Computed values

1. intermetallic TiMn12 (C2/m): HSEsol average DOS within approximately ±0.4 eV of the Fermi level 0.778 states/eV per atom
2. intermetallic Zr5Pb3 (P6_3/mcm): TM average DOS within approximately ±0.4 eV of the Fermi level 0.710 states/eV per atom
3. intermetallic SrPtAl6 (P4/mmm), substitutional palladium on the platinum site (Pd_Pt), 1 in every 4 substituted: SG4 average DOS within approximately ±0.4 eV of the Fermi level 0.294 states/eV per atom
4. intermetallic Y2IrPd3Ga4 (P-4m2): r2SCAN+SOC average DOS within approximately ±0.4 eV of the Fermi level 0.514 states/eV per atom
5. intermetallic Ti4Nb4Rh (I4/mmm), neutral titanium monovacancy (V_Ti), 27 atoms/cell: DFT (r2SCAN) average DOS within approximately ±0.4 eV of the Fermi level 1.232 states/eV per atom
6. Co2Ir3Al5 (C2/m): DFT (PBEsol) average DOS within approximately ±0.4 eV of the Fermi level 0.411 states/eV per atom
7. calcium palladium silver antimonide (Ca2Pd3AgSb4) (P-4m2): v2-sregTM average DOS within approximately ±0.4 eV of the Fermi level 0.400 states/eV per atom
8. intermetallic PtZn3 (Pm-3m), substitutional manganese on the platinum site (Mn_Pt), 1 in every 8 substituted: DFT (PBEsol) average DOS within approximately ±0.4 eV of the Fermi level 0.311 states/eV per atom, near-EF spin polarization -4.95 %, total spin magnetic moment of the cell 2.966 μ_B, highest spin moment of any atom 3.074 μ_B
9. SrRuIrGa2 (I-4m2), neutral Ir-on-Ga antisite, 25-atom cell: hybrid DFT (HSE06) average DOS within approximately ±0.4 eV of the Fermi level 0.458 states/eV per atom
10. AlB2-type MgB2 (P6/mmm): N12 average DOS within approximately ±0.4 eV of the Fermi level 0.225 states/eV per atom
11. calcium yttrium sulfide (Ca2Y3S6) (C2/m), neutral interstitial xenon atom (Xe_i), 33 atoms/cell: SG4 average DOS within approximately ±0.4 eV of the Fermi level 0.228 states/eV per atom
12. La4Au3Ag (Pm), Ba substituting for La (site 4 of 4), 1 in 16: hybrid DFT (HSE06) average DOS within approximately ±0.4 eV of the Fermi level 0.667 states/eV per atom